Calculated properties

| formula | symmetry | case | functional | remark | result |
|---|---|---|---|---|---|
| Y₂Sb | I4/mmm | - | r2SCAN+D3(BJ)-ATM+SOC | - | near-Fermi-level density of states (DOS, window half-width ≈ 0.4 eV) 1.003 states/eV per atom |
| TaIr | Pmma | In substituting for Ta (site 1 of 2), 1 in 12 | DFT (PBEsol) | - | near-Fermi-level density of states (DOS, window half-width ≈ 0.4 eV) 0.742 states/eV per atom |
| Mg₇Au | Fm3̄m | neutral Au-on-Mg antisite (next to 2 Au and 10 Mg), 64-site supercell | HISS | doubtful | near-Fermi-level density of states (DOS, window half-width ≈ 0.4 eV) 0.420 states/eV per atom |
| MnZnSnSe₄ | Imma | Li at the Zn position, site fraction 1/4 | r2SCAN meta-GGA | - | near-Fermi-level density of states (DOS, window half-width ≈ 0.4 eV) 0.231 states/eV per atom; spin polarization near the Fermi level 65.55 %; net μ_spin per cell 18.46 μ_B; highest spin moment of any atom 4.378 μ_B |